optB88-vdW//r2SCAN+rVV10 predicts that the reaction HfCl4 → HfCl3* + Cl* at a full inhibitor layer of 1,2-ethanedithiol (bound by ethanedithiol + OH* → C2H5S2* + H2O; 3.3 per nm²), less one molecule per cell, on amorphous HfO2 with 6.7 OH per nm² (1.19 nm² cell) (remark: not checked against measurements; one patch of a glass that a learned potential made; the inhibitors move aside, over an unknown barrier) has a reaction energy from the separated reactants to the adsorbed products of -1.27 eV.

rev-vdW-DF2//r2SCAN+rVV10 gives the reaction 4 PC8H18O3* → P2C16H34O5* + PC8H19O3* + PC8H17O3* + H2O* at a full inhibitor layer of octylphosphonic acid (bound by OctPO3H2 → PC8H18O3* + ½ H2; 5.0 per nm²) on TiN (100), bare (lateral cell area: 1.78 nm²) (remark: r2SCAN+rVV10 missed its lab check on layers' densities and losses; a higher saddle may lie on the way; other bonds change too; the saddle may be that of another motion) an activation barrier of 1.80 eV.